DFT results

Formula & Case & Theory & Outward z-displacement of AsH at time 11.8 fs [Å] & Outward z-displacement of AsH at time 23.8 fs [Å] & Outward z-displacement of AsH at time 35.8 fs [Å] & Outward z-displacement of AsH at time 51.66 fs [Å] & Outward z-displacement of AsH at time 69.79 fs [Å] & Outward z-displacement of AsH at time 93.94 fs [Å] \\
\hline
GaAs(110), with one OH on each top Ga and one H on each top As & recoil ejection of AsH from the surface, kick along the outward normal to the group AsH as a whole, which has 3 As-Ga bonds to the surface and whose As lies 2.08 Å below the highest atom, 1.35 nm² cell at 0 K, one trajectory after a recoil of 8.669 eV & r2SCAN molecular dynamics & 0.540 & 1.06 & 1.51 & 2.02 & 2.51 & 3.03 \\